Calculated properties

According to PBEsol+SOC, the rock-salt CrN (0 0 1) surface (space group Fm3̄m) (film 18.2 angstroms in thickness) (remark: not the ground state) has an electronic DOS in a window of about ±0.2 eV centered on the Fermi energy of 1.153 states/eV per atom, a maximum local spin moment of 2.619 Bohr magnetons and a magnitude of the largest atomic orbital magnetic moment of 0.039 Bohr magnetons. At the r2SCAN+rVV10 level, the point defect V_Zr⁰ in MoS₂Te₂Zr (space group P3m1) (24-site supercell) shows an electronic DOS in a window of about ±0.4 eV centered on the Fermi energy of 0.252 states/eV per atom. According to OFR2, Pd substituting for Nb in CrB-type NbB (space group Cmcm) (1 in 14) (remark: doubtful: it includes the strain energy of another functional's geometry) has an energy of substitution of 2.54 eV. According to r2SCAN+D3(BJ)-ATM, the point defect V_Bi⁰ in AcBiK₂Se₄ (space group P2/m) (32-atom simulation cell, with respect to the elemental phases) (remark: doubtful: it includes the strain energy of another functional's geometry) has a defect formation enthalpy ΔH_f of 5.13 eV. At the GGA-PBEsol level, the point defect Caᵢ⁰ in Ba₄Ca₅ (space group I4/mmm) (27-site supercell) shows an electronic DOS in a window of about ±0.4 eV centered on the Fermi energy of 1.567 states/eV per atom. According to v2-sregTM, the point defect Al_In in C₃In₂N₃Ti₈ (space group P3̄m1) (25% Al doping) has an electronic DOS in a window of about ±0.4 eV centered on the Fermi energy of 0.339 states/eV per atom. According to r²SCAN, a (001)-oriented film of As₂GeNi₅ (thickness: approx. 11 Å, indexing: ordered cell) has a vacuum work function of 5.05 eV. At the DFT-LDA level, NiBi2 (space group Pa-3) shows an electronic DOS in a window of about ±0.4 eV centered on the Fermi energy of 0.589 states/eV per atom. According to HSEsol, C₄OTi₅ (space group Immm) has an electronic DOS in a window of about ±0.2 eV centered on the Fermi energy of 0.196 states/eV per atom. At the PET-OMat-S (machine-learned potential) level, Al₄InP₅ (space group I4̄) shows a formation enthalpy of -0.55 eV/atom. According to DFT-LDA, the point defect In_Sn (site 1 of 3) in AuSb₃Sn₄ (space group Pmn2₁) (on 1 of 16 sublattice sites) (remark: doubtful: it includes the strain energy of another functional's geometry) has an energy of substitution of -0.04 eV. At the r²SCAN level, PdSbSr (space group P6₃/mmc) shows an electronic DOS in a window of about ±0.4 eV centered on the Fermi energy of 0.661 states/eV per atom.